DFT results

crystal  case  theory  mean atomic volume [Å^3/atom]
n = 3 Ruddlesden–Popper Sr4Ti3O10  P = 6 GPa  DFT (PBEsol)  12.1